First-principles data

Q: What does PBEsol give for BaPbZr2O6 (Amm2) (at a pressure of 3 GPa) (remark: doubtful)?
A: The hole mass (harmonic mean over directions) is 1.602 m_e.

Task: estimate the PBE+U result for PtMn3O7 (P21/m).
Answer: energy of formation -1.42 eV/atom

Q: What does PBEsol give for ordered NiIn1.5Al0.5 (Cmmm) (in the Pt2In3Al lattice)?
A: The mean distance to the nearest neighbour is 2.615 Å and the mean distance from the Ni site to its 8 nearest neighbours is 2.713 Å.

Task: estimate the PBE result for La7Pd3 (P63mc).
Answer: volume 30.9 Å³/atom

Q: What does PET-OMat-S (machine-learned potential) give for CeMg2Si2-type BaPd2As2 (remark: doubtful: it relaxed to a cell whose proportions differ from the given one's by over 8%)?
A: The lowest optical phonon at the zone centre (negative if imaginary) is 77.01 cm⁻¹.

Task: estimate the PBEsol result for FeSbO4 (F222).
Answer: density 5.401 g/cm³, mean distance to the nearest neighbour 1.985 Å, lattice constant a 5.474 Å, lattice constant b 5.476 Å, lattice constant c 9.914 Å and mean distance from the Sb site to its 6 nearest neighbours 1.982 Å
When FeSbO4 (rutile, P42/mnm) is measured, the density is 6 g/cm³ (powder).

Task: estimate the PBE result for TaNb2Mn3Co6 (P63mc).
Answer: lattice constant a 4.696 Å and lattice constant c 15.69 Å

Q: What does r²SCAN give for LuYAl2O6 (P4/mmm) (in the LaYAl2O6 lattice)?
A: The mean electron mass is 0.50 m_e.